## formation of Mo(NH2)Cl4* and Cl* from Mo(NH2)Cl5* on the Mo/N-terminated β-Mo2N(001) slab
r²SCAN+rVV10//rev-vdW-DF2 results
remark: the same calculation in rev-vdW-DF2 missed its lab check; may include the slab's own magnetism
ETS − EIS, with the adsorbed reactant as initial state: 0.25 eV

## ZnInGaO4 in R3m, Al on Zn's site, ordered model, charge +1, no free-carrier scattering, 1e20 defects/cm³, averaged over directions
r²SCAN + T-matrix and Boltzmann transport results
remark: this method missed its lab check on dopants that give free carriers; the real, disordered material conducts heat much less well
lattice thermal conductivity κL at room temperature in the mass-only approximation for defect scattering: 23.7 W/mK

## one additional H atom incorporated in an amorphous Ta36Si14N50 matrix, in one cell, at the highest saddle of the easiest endless path, with nearby atoms N 1.24, N 1.44, Ta 2.02 Å away, without zero-point energy
RPBE on rescaled r²SCAN geometries results
remark: not checked against measurements; for H in metallic glasses such barriers are mostly above the measured ones; a learned potential made the glass
activation energy of permeability (per atom, from H2 gas): 1.12 eV
energy barrier to diffusion E_diff: 1.39 eV

## HfN in Fm-3m, Si migration by the vacancy mechanism, on Hf's site, paired with a vacancy of Hf
optB86b-vdW on r²SCAN geometries results
remark: not checked against measurements; activation energies built on it missed their lab check
migration barrier in all three dimensions: 4.16 eV
peak energy of the highest impurity–vacancy exchange step, measured from the most strongly bound impurity–vacancy pair: 0.58 eV

## alpha-Al2O3, Si-for-Al substitution next to a vacancy on the Al sublattice, ground-state configuration in each charge state
DFT-r2SCAN results
remark: the supercell may bias an open shell's anisotropy; not checked against measurements
change in formation energy per unit tensile biaxial strain in the (001) plane for charge state -1 with the Fermi level at the valence band maximum: 36 meV/%
strain sensitivity of the defect formation energy under [100] uniaxial tensile stress, signed minimum over orientations (q = -1, Fermi level at VBM): 4 meV/%
formation energy change per unit tensile strain under [100] uniaxial stress, highest value over orientations, q = -1, EF at the valence band maximum: 25 meV/%

## Al(N(CH3)2)2F* → Al(N(CH3)2)2* + F* on the Al/Ir-terminated IrAl(110) surface
optB88-vdW//rev-vdW-DF2 results
remark: the same calculation in rev-vdW-DF2 missed its lab check
ETS − EIS, with the adsorbed reactant as initial state: 1.13 eV
transition-state energy relative to the gas-phase reactant: -2.01 eV

## H-passivated Si(111) with a single H on every outermost Si atom, reaction Si-H* + InMe3 → Si-InMe2* + CH4 (ligand exchange on a hydrogen-ended surface), slab area 1.15 nm² per cell
r²SCAN+rVV10 results
remark: not checked against measurements
adsorption energy E_ads of the reactant (negative = exothermic): -0.41 eV
final-state energy with the by-product desorbed, referenced to the isolated reactants: -1.23 eV
reaction energy from isolated reactants to adsorbed products (before desorption): -1.42 eV
desorption energy of the gaseous byproduct: 0.19 eV

## amorphous In-Zn oxide (In:Zn = 1:1), In atom (bonded to 6 O; 2.88 Å from the defect) at interstitial H (charge +1; as a hydroxyl; nearest metals Zn at 2.3 Å, Zn at 2.5 Å, In at 2.6 Å, Zn at 2.9 Å and In at 2.9 Å)
DFT-r2SCAN results
remark: such values missed their lab check, which had only other elements; a learned potential made the glass
nuclear quadrupole interaction constant C_Q(¹¹⁵In): -199 MHz
asymmetry parameter η of the electric field gradient tensor: 0.68